When TiS (space group P63/mmc) is calculated with r²SCAN, the heat of formation is -1.61 eV/atom. Experiment gives it a formation enthalpy of -65 kcal/mol (298 K).
When the Ra<sub>2</sub>GeO<sub>4</sub>(001) surface (space group I4/mmm, no. 139) (20.0 Å thin film) is calculated with HSE, the average nearest-neighbor distance is 2.164 Å, the film thickness measured between the outermost atomic centers is 17.33 Å and the closest atom–atom distance is 1.828 Å.
We ran rVV10 on a neutral W vacancy (next to 2 S and 4 Se) in TaW3SSe7 (space group Cm) (24-atom cell, from the pure elements) and found that its energy of formation is 4.01 eV.
When the Zn<sub>Cu</sub> defect in CsCu<sub>3</sub>O<sub>2</sub> (space group P-3m1, no. 164) (1/18 substitution) is calculated with GGA-PBEsol, the ΔE<sub>sub</sub> is 0.85 eV.
We ran MACE-MPA-0 (machine-learned potential) on a neutral O interstitial in ScCuZrSe4 (space group Imma) (28-atom cell, from the pure elements) and found that its energy of formation is -1.44 eV.
We ran r2SCAN+D3(BJ)-ATM on Li<sub>2</sub>TeCl<sub>6</sub> (space group P-31m, no. 162) and found that its cell volume per atom is 23.3 Å3/atom.
We ran GGA-PBEsol on the Rh<sub>2</sub>Pt(0001) surface (space group P-3m1, no. 164) (6.6 Å thin film) and found that its workfunction is 5.26 eV.
We ran r²SCAN on the ordered RbCl<sub>0.2</sub>I<sub>0.8</sub>(100) surface (space group Immm, no. 71) (10.0 Å thin film) and found that its EA is 1.38 eV.